Calculated properties

| formula | symmetry | system | theory | remark | result |
|---|---|---|---|---|---|
| the aqueous cleavage of the Si-N bond of Si(OPO(OH)2)(OH)2-NHSiH3 (a cluster model of nitride in phosphoric acid) by two HF | - | 3 further explicit waters, etchant at 1 mol/L, its parts already together, associative path | ωB97M-V/SMD//B3LYP-D4 | this method missed its lab check; the change with temperature is unreliable; ωB97M-V's Si-N barriers are far below those from measured etch rates | Gibbs energy barrier at 80 °C (largest rise from the reactants or any minimum reached first) 35.8 kJ/mol; log10 of the Eyring rate per bond in s⁻¹ (80 °C, 1 mol/L of preassociated etchant) 7.6 |
| hydroxylated m-ZrO2(-111) at a bridging OH coverage of 4.5 nm⁻² | - | surface O atom (bonded to H and Zr, and to Hf of the adsorbate; 0.2 Å above the adsorbate-free surface's top heavy atom) beside intact adsorbed Hf(MeCp)2Me(OMe), coverage 0.75 per nm² | HSE06 ΔSCF on r2SCAN+rVV10 geometries | its lab check passed, but had no case like this | core-level O 1s binding energy (from the vacuum level of the adsorbate-free surface, calibrated to one measured line) 535.79 eV; core-level O 1s binding-energy shift (relative to the substrate's own line) 1.15 eV |
| fluorinated α-Al2O3(0001) with 15.3×10¹⁴ F/cm² | - | top Al atom (originally bonded to 3 O and 3 F) carrying 3 OiPr (the surface has 3 F fewer), 1.37 nm² cell | r2SCAN+rVV10 | a state may be metastable | Bader charge of the Al atom 2.60 e; total Bader charge of the ligands -2.49 e; outward displacement of the Al atom 0.31 Å; length of the Al atom's shortest bond to the surface 2.04 Å; number of the Al atom's remaining bonds to the surface 3 |
| amorphous In-Ga oxide (In:Ga = 1:2) | - | O atom (bonded to 2 In and 1 Ga; 3.76 Å from the defect) at interstitial H (charge +1; as a hydroxyl; nearest metals Ga at 2.4 Å, In at 2.6 Å, Ga at 3.1 Å, Ga at 3.2 Å and In at 3.2 Å) | LAK on r2SCAN geometries | such values missed their lab check; a learned potential made the glass; includes a lasting rearrangement of the glass | quadrupole coupling C_Q of ¹⁷O 5.72 MHz |
| cubic lead selenide (PbSe) | No. 225 | decohesion between adjacent (100) planes, cut between atomic planes 3.09 Å apart, with Pb and Se outermost on both sides | DFT (r2SCAN) | - | rigid separation energy (at a rigid opening of 1.4 Å) 0.461 J/m²; rigid separation energy (at a rigid opening of 1.9 Å) 0.534 J/m²; rigid separation energy (at a rigid opening of 2.6 Å) 0.579 J/m²; rigid separation energy (at a rigid opening of 3.6 Å) 0.599 J/m²; rigid separation energy (rigidly separated, far apart) 0.603 J/m² |
| one H2 molecule on free-standing monolayer 1H-MoS2 with two neighbouring S vacancies in the upper face | - | dissociated and chemisorbed | r2SCAN+rVV10 | one such state, which may not be the lowest | height of its centre of mass above the sheet's mid-plane 0.95 Å; lateral distance of its centre of mass from the defect's centre 0.01 Å; Bader charge of the molecule's atoms together -0.80 e; shortest distance from the molecule's H to the sheet's Mo 1.97 Å; H-H distance between the molecule's formerly bonded atoms 3.331 Å; largest displacement of an atom of the sheet 0.11 Å |
| short-circuited Rh/o-Hf0.5Zr0.5O2/Rh heterostructure (polar Pca2_1 phase, all layers (111)-oriented) | - | 6 cation planes thick, ordered alloy, fcc Rh strained to fit the film, abrupt single-domain model, polarization counted from cubic fluorite, with 1/2 F added for each outermost cation at its top interface, polarized away from the top interface, planes counted from the interface that the polarization points away from | r2SCAN+rVV10 | not checked against measurements | mean cation Bader charge in cation plane 1 2.67 e; mean cation Bader charge in cation plane 2 2.67 e; mean cation Bader charge in cation plane 3 2.67 e; mean cation Bader charge in cation plane 4 2.67 e; mean cation Bader charge in cation plane 5 2.67 e; mean cation Bader charge in cation plane 6 2.54 e |
| Ti3AlC(001)/m-HfO2(001)/Ti3AlC(001) stack | - | Hf atom (bonded to 4 O at 1.98 to 2.47 Å, 1 Al at 2.97 Å and 1 Ti at 3.19 Å; 3.4 Å from the defect's centre; 2.6 Å into the monoclinic HfO2(001) from the electrode's outer plane) at F on O's site (2.7 Å into the monoclinic HfO2(001) from the electrode's outer plane) in a stack | PBEsol ΔSCF on r2SCAN geometries | atoms' shifts narrowly missed their lab check; one small model of the interface; atoms move off their sites; the stack's own moments are left out; a final state screened by an electron from the metal, up to 1 eV under the poorly screened one; the oxide's binding energies are probably too high | difference of the Hf 4f binding energy from that of gaseous HfF4 (the solid's counted from the Fermi level, and the gas's from the vacuum level) -9.04 eV |
| cubic Ru-Ti compound RuTi | No. 221 | K in solid solution, rich limits set by the pure elements or spontaneous vacancies, ignoring other compounds | RPBE on r2SCAN geometries | the same calculation in r2SCAN missed its lab check | equilibrium activation energy of diffusion by Ru vacancies, from its most stable site (Ru-rich) 8.16 eV; equilibrium activation energy of diffusion by Ru vacancies, from its most stable site (Ti-rich) 4.34 eV |
| interstitial hydrogen just below the tungsten (110) surface | - | the most weakly bound atom of an adsorbed layer of 10.5 H atoms/nm² (6 per cell), with the others left on the surface, most stable site 2.15 to 4.3 Å deep | rev-vdW-DF2 | this method missed its lab check on pure metals | energy relative to H on the surface 1.59 eV |
| amorphous Sc2O3 network | - | one N2 molecule, at one cell's lowest site, centred 2.39 Å from the nearest atom of the undisturbed glass, closest contact N to Sc 2.44 Å | rev-vdW-DF2 on r2SCAN+rVV10 geometries | not checked against measurements; a learned potential made the glass; for the intact gas, which may also react with the glass | solution energy (from the free gas, negative if bound) 1.15 eV |
| ligand-exchange pathway from SiHCl3 + Ga(CH3)3 to SiHCl2CH3 + Ga(CH3)2Cl in the gas phase | - | - | CCSD(T)//ωB97X-D3(BJ) | not checked against measurements | reaction enthalpy at 298 K -68.2 kJ/mol |
| In-Ga-O in the amorphous phase (In:Ga at. ratio 2:1) | - | In atom (with a share of the trapped electrons; neighbours O at 2.16, 2.25, 2.25 and 2.27 Å; nearest metal In at 2.86 Å; 1.89 Å from the defect) at an O vacancy holding one H (charge -1; as H on metal; the missing O was bonded to 3 In and 1 Ga; nearest metals In at 1.9 Å, Ga at 2.1 Å, In at 2.1 Å, In at 2.6 Å and In at 3.3 Å) | DFT (r2SCAN) | not checked against measurements; a learned potential made the glass; the structure isn't a minimum in HSE06; it may ionize in a larger cell; metals trap two of the electrons, and in HSE06 such forms are almost never as stable as charge +1; without the cell's charged background, about 0.2 eV higher per unit of positive charge; with the core hole its sign may differ | initial-state In 1s binding-energy shift (relative to its element's mean in the defect-free film) 0.43 eV; initial-state In 1s binding-energy shift (relative to the same atom without the defect) -0.06 eV |
| amorphous phase of In-Ga-Zn-O with 1:1:2 cation stoichiometry | - | Zn atom (bonded to 4 O; 3.09 Å from the defect) at an O vacancy holding one H (charge +1; as H on metal; the missing O was bonded to 2 Ga and 1 Zn; nearest metals Ga at 1.8 Å, Zn at 2.2 Å, Ga at 2.9 Å, Zn at 3.1 Å and Zn at 3.2 Å) | HSE06 on r2SCAN geometries | such values missed their lab check; a learned potential made the glass; includes a lasting rearrangement of the glass | quadrupole coupling C_Q of ⁶⁷Zn -16.5 MHz |
| HF-modified α-quartz SiO2(0001) (initially bare, siloxane-bridged, 4.9 HF/nm²) | - | recoil ejection of Si(OH)2 from the surface, kick along the outward normal to the group Si(OH)2 as a whole, which has 2 Si-O bonds to the surface and whose Si lies 1.32 Å below the highest atom, 1.44 nm² cell at 0 K, one trajectory after a recoil of 19.47 eV, the departing fragment being the kicked atoms with any ligands that hung on them, less any that have broken away | r2SCAN molecular dynamics | - | rise of the departing fragment (at 110.17 fs) 3.50 Å; rise of the departing fragment (at 140.72 fs) 4.01 Å; rise of the departing fragment (at 176.39 fs) 4.51 Å |
| step Si2H6* + F* -> SiH3SiH2* + HF* on Si-terminated tetragonal WSi2(112) at 14.5 F per nm² precoverage | - | 1.24 nm² cell | harmonic transition-state theory on RPBE//rev-vdW-DF2 | the surface itself rearranges; the layer rearranges into a lower form than its reference; the layer has a lower arrangement that the search missed; the layer rearranges into a higher form than its reference, and a lower one may exist; may include a further rebuilding of the surface | log10 of the forward rate constant in s⁻¹ (200 °C, per site at unit coverages) -16.4; log10 of the forward rate constant in s⁻¹ (300 °C, per site at unit coverages) -11.5; log10 of the forward rate constant in s⁻¹ (400 °C, per site at unit coverages) -8.1 |
| 4H-silicon carbide | - | Ti-Ge pair (Ti_{Si}–Ge_{Si}), 4H polytype, charge 0, on the Si site with 4 C at 1.89 to 1.90 Å and the Si site with 4 C at 1.88 to 1.89 Å | DFT (r2SCAN) | - | Bader charge of Si (mean over 4 atoms 4.1 Å from the defect's centre) 2.77 e; Bader charge of C (one atom 4.4 Å from the defect's centre) -2.76 e; Bader charge of Si (one atom 4.6 Å from the defect's centre) 2.77 e |
| diffusion of the pair of substitutional C and a vacancy on N sites along the (11-21) twin boundary in WC-type TaN | - | - | DFT-PBEsol | not checked against measurements | migration barrier (along [1-100]) 3.76 eV; migration barrier (along [11-2-6]) 4.32 eV; migration barrier in the easiest direction minus the bulk's -0.32 eV; migration barrier in the easiest direction minus the bulk's, plus the segregation energy -1.78 eV |
| polar orthorhombic hafnium oxide | No. 29 | H-Al pair (H_{i}–Al_{Hf}), charge +1, spin 1/2, about C1 symmetry | DD-PBE0 on HSE06 geometries | a lower, rearranged state exists; the electron may be partly the host's own | net spin on all the Al atoms 0.00 electrons; net spin on all the H atoms 0.00 electrons; net spin on all the Hf atoms -0.03 electrons; net spin on all the O atoms 1.03 electrons |
| bare tetragonal SrTiO3(001), TiO2-ended | - | ordered monolayer of the alcohol C12H26O (R-OH → RO* + H*, R = dodecyl, H* on a surface anion) | optB88-vdW on rev-vdW-DF2 geometries | not checked against measurements; a small difference, which magnifies errors; at one density or more, protons moved, so the layer isn't quite the equation's product | reaction energy per added molecule (on going from 3.30 to 4.95 per nm², negative if favourable) -2.5 eV |
| polar orthorhombic (Pca21) ZrO2 with Zn on 3.12% of the cation sites and W on 3.12% of the cation sites | - | stress-free, one quasi-random Zr30ZnWO64 cell, uniform polarization reversal with oxygen crossing the cation planes, through Pbcm | r2SCAN+rVV10 | this method missed its lab check; real films switch at far lower fields | intrinsic coercive field from the path's steepest slope (forward) 13.5 MV/cm; intrinsic coercive field from the path's steepest slope (backward) 13.5 MV/cm |
| loss of CH3 from adsorbed AlH(CH3)2, giving AlH(CH3)* and CH3*, on Al-terminated Al3Ti(110) already carrying 3.6 N(CH3)2 per nm² | - | 1.4 nm² cell | optB88-vdW//rev-vdW-DF2 | the same calculation in rev-vdW-DF2 missed its lab check on clean surfaces' barriers; the saddle has no imaginary mode on a rigid slab; the layer rearranges into a higher form than its reference, and a lower one may exist; it binds differently on the clean surface; the clean surface's value is doubtful | energy of the transition state less that on the clean surface, both relative to the gas 0.33 eV |
| Ge(111), H-capped at every top Ge atom, with Cl in place of 0.8 H per nm² | - | 1.25 nm² cell | HSE06//r2SCAN+rVV10 | r2SCAN+rVV10 missed its lab check on level shifts | highest occupied level of the slab's upper half (relative to vacuum) -5.01 eV; lowest unoccupied level of the slab's upper half (relative to vacuum) -3.84 eV |
| tetragonal iridium oxide (IrO2) | No. 136 | Cr at an interstitial site | optB86b-vdW on r2SCAN geometries | not checked against measurements | solution energy (against bulk Cr) 1.06 eV |
| gaseous Ti(CH3S)Cl3 | - | - | ωB97X-D3(BJ) | - | dipole moment 2.43 D |
| bare Mo(110) | - | band of the symmetric N-C stretch of CH3 bonded to N (one mode per cell) at the reacting site before the step NMe2* + H* → HNMe2 (earlier: HNMe2 dissociates at a bond to H), 1.1 nm² cell | DFT-PBEsol | such values missed their lab check in r2SCAN+rVV10 | harmonic wavenumber 915 cm-1 |
| hexagonal gallium nitride | - | Fe-B pair (Fe_{Ga}–B_{Ga}), charge 0, spin 5/2, about C1 symmetry, nucleus: N with 3 Ga at 1.95 Å and 1 Fe at 1.96 Å, 1.96 Å from the atom with the most spin | hybrid DFT (HSE06) | - | principal ¹⁴N hyperfine value (smallest in size) 4.20 MHz; principal ¹⁴N hyperfine value (middle in size) 4.30 MHz; principal ¹⁴N hyperfine value (largest in size) 7.32 MHz; core-polarization part of the isotropic ¹⁴N hyperfine coupling -1.60 MHz |
| aqueous species Ga(C7H6N2)(OH)(H2O)4²⁺ | - | octahedral, singlet, ligand bound by 1 ring N, protonated at ring N; ligand, in any protonation state: benzimidazole | ωB97M-V/SMD//B3LYP-D4 with no outer waters | - | HOMO energy -9.172 eV; LUMO energy (may be a diffuse state) 0.289 eV; continuum solvation energy -893.2 kJ/mol; dipole moment (about the center of mass) 18.41 D |
| anatase titanium dioxide | No. 141 | H-Al pair (H_{i}–Al_{Ti}), charge +1, spin 1/2, about Cs symmetry, nucleus: H with 1 O at 0.98 Å, part of the defect, 3.83 Å from the atom with the most spin | r2SCAN on HSE06 geometries | a lower, rearranged state exists | isotropic ¹H hyperfine coupling a -0.55 MHz; axial ¹H hyperfine coupling b (A∥ = a + 2b) 1.14 MHz; net spin on the atom (in its Voronoi cell) 0.000 electrons |
| amorphous InGaZnO4 quenched at 270 K/ps | - | H atom (neighbours Zn at 1.65 Å (which has 3 O), Ga at 1.80 Å (4 O); nearest O at 2.48 and 2.53 Å) at an O vacancy with one H 4.0 Å away (charge +1; as H on metal; the missing O was bonded to 1 In and 2 Zn; the metals nearest to the vacant site are Zn at 1.8 Å, In at 2.2 Å, Zn at 2.3 Å, In at 2.8 Å and Ga at 3.1 Å) | LAK on r2SCAN geometries | such values missed their lab check, which had only other elements; a learned potential made the glass; includes a lasting rearrangement of the glass | quadrupole coupling C_Q of ²H 0.072 MHz; field-gradient asymmetry η 0.15 |
| Ni(CH2CHCH2)Cp adsorbed on Ni/Si-terminated NiSi(111) precovered with 1.7 CH2CHCH2 per nm² | - | 1.16 nm² cell | optB88-vdW//rev-vdW-DF2 | the same calculation in rev-vdW-DF2 missed its lab check on clean surfaces | formation energy (against Ni(CH2CHCH2)Cp(g)) -2.01 eV |
| In2O3 (Ia-3) with Re on 3.12% of the In sites (9.5×10²⁰ cm⁻³) | - | periodic array of neutral dopants, site beside 6 O, at the undoped r2SCAN lattice, site symmetry -3, no spin-orbit coupling | DFT (r2SCAN) | not checked against measurements | mean energy of the minority-spin Re d level in the conduction band (above the valence band edge) 3.88 eV; bottom of the minority-spin Re d level in the conduction band (above the valence band edge) 3.66 eV; top of the minority-spin Re d level in the conduction band (above the valence band edge) 4.21 eV; filling of the minority-spin Re d level in the conduction band 0.0 %; share on Re of the minority-spin Re d level in the conduction band 60 % |